DFT results

germanium (Ge), substitutional gold (Au_Ge), at the measured lattice, charge 0, spin 1/2, about Cs symmetry, nucleus: Ge with 4 Ge at 2.44 to 2.45 Å, 4.0 Å from the atom with the most spin, mean of 2 alike / HSE06 hybrid DFT (remark: sensitive to the k-mesh; the isotropic part lacks core polarization) / isotropic ⁷³Ge hyperfine constant: -4.61 MHz / uniaxial part (A∥ − A_iso)/2 of the Ge-73 hyperfine tensor: -1.06 MHz